First-principles data

Compound	Symmetry	Functional	Remark	net spin moment [μ_B/atom]
BiTh₂AsN₂	Amm2, orthorhombic	r²SCAN+rVV10	-	0.00
Ce₂IrN₃	Immm, orthorhombic	r²SCAN	the magnetic order is undecided	0.14
TeSe₂O₆	P3̄, trigonal	r²SCAN+rVV10	-	0.00
SrAg₄Cd₂	I4/mmm, tetragonal	r²SCAN	-	0.00